Q: What does vdW-DF-cx give for CaZnGe (space group P4/nmm, No. 129)?
A: The electronic density of states near the Fermi level (within about 0.2 eV) is 0.182 states/eV per atom.

Q: What does PBEsol+SOC give for ordered RuSi<sub>0.5</sub>Ge<sub>1.5</sub> (space group P3m1, No. 156) (on the lattice of Sn2SiGe3) (remark: doubtful: a control may not isolate what it is meant to, or may not be quite as described)?
A: The electronic density of states near the Fermi level (within about 0.2 eV) is 0.620 states/eV per atom.

Q: What does DFT-HSE06 give for LaCo<sub>2</sub>BGe (space group I4mm, No. 107)?
A: The electronic density of states near the Fermi level (within about 0.2 eV) is 0.372 states/eV per atom.

Task: estimate the DFT-HSE06 result for CaMgAl<sub>4</sub> (space group F-43m, No. 216).
Answer: electronic density of states near the Fermi level (within about 0.2 eV) 0.415 states/eV per atom

Task: estimate the DFT-r2SCAN result for HfNbCu (space group P4/nmm, No. 129).
Answer: electronic density of states near the Fermi level (within about 0.2 eV) 0.770 states/eV per atom, G<sub>H</sub> 58.76 GPa, isotropic Young's modulus in the Voigt–Reuss–Hill (VRH) scheme 155.4 GPa, C11 213.2 GPa, C12 101.7 GPa and C13 111.5 GPa

Task: estimate the AM05 result for SrRu2BGe2 (space group P4/mmm).
Answer: electronic density of states near the Fermi level (within about 0.2 eV) 0.368 states/eV per atom

Task: estimate the DFT-PBEsol result for SrMgAgSi<sub>2</sub> (space group I-4m2, No. 119).
Answer: electronic density of states near the Fermi level (within about 0.2 eV) 0.220 states/eV per atom, G<sub>H</sub> 48.39 GPa, isotropic Young's modulus in the Voigt–Reuss–Hill (VRH) scheme 117.2 GPa, C11 121.8 GPa, C12 32.43 GPa and C13 41.28 GPa

Q: What does DFT (LDA) give for η-AuSn4 (space group Ccce) (+0.8% biaxial strain in the (001) plane)?
A: The electronic density of states near the Fermi level (within about 0.2 eV) is 0.469 states/eV per atom.

Q: What does rVV10 give for ordered NiTe<sub>0.25</sub>S<sub>0.75</sub> (space group Pm, No. 6) (+0.75% uniaxial strain along [100])?
A: The electronic density of states near the Fermi level (within about 0.2 eV) is 0.800 states/eV per atom, the E<sub>strained</sub> − E<sub>unstrained</sub> is 0.268 meV per atom and the uniaxial tensile stress (negative in compression) is 0.578 GPa.

Task: estimate the DFT-HSE06 result for ordered Zr<sub>2</sub>Ge<sub>0.5</sub>Si<sub>0.5</sub> (space group I422, No. 97) (-1.5% biaxial strain in the (100) plane).
Answer: electronic density of states near the Fermi level (within about 0.2 eV) 0.378 states/eV per atom, E<sub>strained</sub> − E<sub>unstrained</sub> 7.720 meV per atom and average in-plane stress (tensile positive) -4.305 GPa

Q: What does HISS give for Ti<sub>2</sub>PtPd (space group Cmmm, No. 65)?
A: The electronic density of states near the Fermi level (within about 0.2 eV) is 0.812 states/eV per atom and the mean carrier speed at the Fermi energy is 4.339 10⁵ m/s.

Q: What does DFT-PBEsol give for GaSb (space group R-3m)?
A: The electronic density of states near the Fermi level (within about 0.2 eV) is 0.045 states/eV per atom.

Q: What does DFT-r2SCAN give for ordered Ba<sub>0.5</sub>Sr<sub>0.5</sub>NbO<sub>3</sub> (space group Fm-3m, No. 225) (at 5 GPa)?
A: The electronic density of states near the Fermi level (within about 0.2 eV) is 0.236 states/eV per atom.

Q: What does HSE03+SOC give for ordered CaHf<sub>0.5</sub>Zr<sub>0.5</sub>Sb<sub>0.5</sub>P<sub>1.5</sub> (space group Pm, No. 6) (-0.5% biaxial strain in the (001) plane)?
A: The electronic density of states near the Fermi level (within about 0.2 eV) is 0.124 states/eV per atom, the E<sub>strained</sub> − E<sub>unstrained</sub> is 0.509 meV per atom and the average in-plane stress (tensile positive) is -0.709 GPa.

Q: What does MS2 give for SrRuRhSi2 (space group I-4m2)?
A: The electronic density of states near the Fermi level (within about 0.2 eV) is 0.456 states/eV per atom.

Q: What does DFT (LDA) give for Fe<sub>2</sub>Ni<sub>2</sub>Ga (space group R-3m, No. 166) (on the lattice of Fe2Ni2Al)?
A: The electronic density of states near the Fermi level (within about 0.2 eV) is 0.995 states/eV per atom, the spin polarization near E<sub>F</sub> is -60.98 % and the largest atomic spin magnetic moment is 2.659 Bohr magnetons.

Q: What does rMS-RPBEl give for TiLi (space group P4/nmm, No. 129) (remark: doubtful)?
A: The electronic density of states near the Fermi level (within about 0.2 eV) is 0.857 states/eV per atom and the mean carrier speed at the Fermi energy is 2.593 10⁵ m/s.

Q: What does AM05 give for ScTi2N3 (space group P-3m1) (on the lattice of ScHf2N3)?
A: The electronic density of states near the Fermi level (within about 0.2 eV) is 0.377 states/eV per atom.

Task: estimate the DFT-r2SCAN result for CaRhNiGe<sub>2</sub> (space group I-4m2, No. 119) (on the lattice of CaRhNiSi2).
Answer: electronic density of states near the Fermi level (within about 0.2 eV) 0.560 states/eV per atom

Task: estimate the DFT-PBEsol result for Sc3Rh2In3 (space group P-62m).
Answer: electronic density of states near the Fermi level (within about 0.2 eV) 0.652 states/eV per atom, G<sub>H</sub> 44.28 GPa, isotropic Young's modulus in the Voigt–Reuss–Hill (VRH) scheme 116.2 GPa, C11 168.2 GPa, C12 78.85 GPa and C13 77.65 GPa

Q: What does r²SCAN+rVV10 give for Ti<sub>4</sub>Ru<sub>3</sub>In (space group P4/mmm, No. 123)?
A: The electronic density of states near the Fermi level (within about 0.2 eV) is 0.431 states/eV per atom.

Q: What does DFT-PBEsol give for ZrAuZn4 (space group P6/mmm)?
A: The electronic density of states near the Fermi level (within about 0.2 eV) is 0.409 states/eV per atom, the G<sub>H</sub> is 50.73 GPa, the isotropic Young's modulus in the Voigt–Reuss–Hill (VRH) scheme is 133.8 GPa, the C11 is 211.7 GPa, the C12 is 76.31 GPa and the C13 is 86.18 GPa.

Q: What does SCAN give for RuPt (space group P4/mmm, No. 123)?
A: The electronic density of states near the Fermi level (within about 0.2 eV) is 1.197 states/eV per atom and the mean carrier speed at the Fermi energy is 5.346 10⁵ m/s.

Q: What does vdW-DF-C09 give for Mg3Rh2PdIn3 (space group P-62m)?
A: The electronic density of states near the Fermi level (within about 0.2 eV) is 0.464 states/eV per atom.